First-principles data

| Crystal | Case | Method | Remark | Result |
|---|---|---|---|---|
| HfHN on the mixed hafnium/nitrogen-terminated HfN (100) surface | - | rev-vdW-DF2 | this method missed its lab check; the program warned about an electronic state | formation energy (against Hf(s), NH3(g) and H2(g)) -0.40 eV |
| Zr-substituted perovskite SrTiO₃ (1 Zr on Ti sites per 4 formula units) | (001) film biaxially strained by 0%, space group P1, axes a_pc ≤ b_pc, single-domain state at 0 K, mechanically clamped | r²SCAN+rVV10 with PBEsol's Born charges and ε∞ | this method missed its lab check; for one orientation of the dopants; the cell is polar, so this may be a frozen ferroelectric's response; omits the quantum motion that keeps real SrTiO3 non-polar | mean static permittivity 77.7; static permittivity normal to the film 49.4; static permittivity along a 89.0; static permittivity along b 94.8; static permittivity along c 49.4 |
| CH₃CHC(O)CHC adsorbed on the Ru (0001) facet | - | rev-vdW-DF2 | - | shortest bond from adsorbate C to surface Ru 2.01 Å; shortest bond from adsorbate O to surface Ru 2.03 Å; longest C-C bond length within the adsorbate 1.51 Å; C-O bond length within the adsorbate 1.32 Å |
| gaseous InMe2(NH3) | name: amminedimethylindium | r²SCAN-D4//ωB97X-D3(BJ) | not checked against measurements | vertical ionization energy 6.06 eV; adiabatic ionization energy 5.11 eV; vertical electron affinity 0.31 eV; adiabatic electron affinity (the anion is in loosely held pieces) 0.84 eV; anion vertical detachment energy (the anion is in loosely held pieces) 1.57 eV |
| fluorinated monoclinic ZrO2(001), with 7.5 bridging F per nm² | recoil ejection of F from the surface, outermost F atom with 2 F-Zr bonds to the surface, 8.43 eV recoil along the outward surface normal, 1.07 nm² cell, 0 K, single trajectory | r²SCAN molecular dynamics | the fragment may still share charge with the slab where its flight was stopped | rise of the F (at 5.94 fs) 0.54 Å; rise of the F (at 12.47 fs) 1.07 Å; rise of the F (at 18.62 fs) 1.52 Å; rise of the F (at 27.01 fs) 2.05 Å; rise of the F (at 36.57 fs) 2.58 Å; rise of the F (at 45.35 fs) 3.02 Å |
| 3-hexyne adsorbed on Si(100)-(2×1), with one OH and one H on each dimer, and every OH on the same side of the row | coverage 0.85 per nm², reacted: 2 of its C on 1 Si, inserted into a surface bond, and in the surface 1 Si-Si bond opened | r²SCAN+rVV10 | not checked against measurements; other products may be lower | reactive adsorption energy from the gas (negative if exothermic) -1.92 eV |
| HF adsorbed on amorphous HfO2 with 6.7 F per nm² | coverage 0.84 per nm², intact | RPA@PBEsol//r²SCAN+rVV10 | not checked against measurements; one small patch, and a learned potential made the glass; the surface is metastable, as it has a lower form; at best metastable, as a reacted form is lower in r2SCAN+rVV10; a bond of the surface opens | adsorption energy (negative if bound) -0.95 eV |
| ferroelectric Pca2_1 Hf₀.₅Zr₀.₅O₂(001) film sandwiched between W(110) electrodes under short-circuit conditions | 8 cation planes thick, ordered alloy, at -2% biaxial strain, bcc W strained to fit the film, abrupt single-domain model, polarization counted from cubic fluorite, at the interface that the polarization points toward | r²SCAN+rVV10 | not checked against measurements | areal density of contacts from the film's O to the electrode's W 9.2 per nm²; shortest length of contacts from the film's O to the electrode's W 2.03 Å; mean length of contacts from the film's O to the electrode's W 2.10 Å; areal density of contacts from the film's Zr to the electrode's W 15.8 per nm²; shortest length of contacts from the film's Zr to the electrode's W 2.82 Å; mean length of contacts from the film's Zr to the electrode's W 3.25 Å |